DFT results

crystal; space group; case; functional; result
trigonal GaInSc2O6; P-3m1; (10-10) slab, film thickness 11.7 Å; DFT (PBEsol); "mean NN distance 2.025 angstrom; distance between the top and bottom atomic planes of the slab 10.85 angstrom; minimum interatomic distance 1.884 angstrom"
Ru2Si; Pnma; (100) surface, 10.5 Å film; DFT (r2SCAN); "mean NN distance 2.440 angstrom; distance between the top and bottom atomic planes of the slab 9.628 angstrom; minimum interatomic distance 2.364 angstrom"
ZnO (zinc oxide); -; (10-10) slab, film thickness 5.6 Å; DFT (PBEsol); "mean NN distance 1.877 angstrom; distance between the top and bottom atomic planes of the slab 3.827 angstrom; minimum interatomic distance 1.855 angstrom"
rhombohedral NbTiC2; R-3m; (11-20) slab, film thickness 9.3 Å; DFT (PBEsol); "mean NN distance 2.116 angstrom; distance between the top and bottom atomic planes of the slab 7.709 angstrom; minimum interatomic distance 2.030 angstrom"
tetragonal Sc5N4P; I4/m; (001) slab, film thickness 4.8 Å; DFT (PBE); "mean NN distance 2.162 angstrom; distance between the top and bottom atomic planes of the slab 3.732 angstrom; minimum interatomic distance 2.098 angstrom"
Sn; Fm-3m; (111) surface, 5.6 Å film; DFT (PBE); "mean NN distance 3.240 angstrom; distance between the top and bottom atomic planes of the slab 2.575 angstrom; minimum interatomic distance 3.240 angstrom"
NbP; I41md; (110) surface, 5.9 Å film; DFT (r2SCAN); "mean NN distance 2.459 angstrom; distance between the top and bottom atomic planes of the slab 4.830 angstrom; minimum interatomic distance 2.369 angstrom"
beta-TaNO; P21/c; (001) surface, 5.2 Å film; DFT (PBE); "mean NN distance 1.929 angstrom; distance between the top and bottom atomic planes of the slab 4.545 angstrom; minimum interatomic distance 1.909 angstrom"
trigonal In2PSb; P3m1; (11-20) slab, film thickness 4.4 Å; DFT (PBEsol); "mean NN distance 2.562 angstrom; distance between the top and bottom atomic planes of the slab 3.171 angstrom; minimum interatomic distance 2.487 angstrom"
monoclinic MoSnS4; Cm; freestanding sheet, 1L; PBE+D3(BJ); "mean NN distance 2.452 angstrom; thickness d from the bottommost to the topmost atom 3.138 angstrom; a-axis length 3.298 angstrom; b lattice parameter 6.221 angstrom"
monoclinic TiGeSi; C2/c; (001) slab, film thickness 4.4 Å; DFT (PBE); "mean NN distance 2.520 angstrom; distance between the top and bottom atomic planes of the slab 2.435 angstrom; minimum interatomic distance 2.414 angstrom"
rhombohedral GaInPAs; R3m; (11-20) slab, film thickness 4.1 Å; DFT (PBE); "mean NN distance 2.409 angstrom; distance between the top and bottom atomic planes of the slab 2.584 angstrom; minimum interatomic distance 2.348 angstrom"